Simulation summary

anatase TiO2 (I41/amd), N on O's site next to N on O's site, charge +2, Ci but nearly C2h symmetry | HSE06 at r²SCAN's lattice | d(N–N) at the defect: 1.223 Å
AlMe2(OiPr) adsorbed on hydroxylated β-Ga2O3(010), with 5.8 terminal OH and 5.8 bridging OH per nm², coverage 0.73 per nm², intact | r²SCAN+rVV10 (remark: a bond of the surface opens) | shortest O(adsorbate)-Ga(surface) bond length: 1.99 Å | shortest Al(adsorbate)-O(surface) bond length: 1.86 Å | largest change in Al-O bond length on adsorption: 0.214 Å | largest change in C-O bond length on adsorption: 0.067 Å | largest change in Al-C bond length on adsorption: 0.031 Å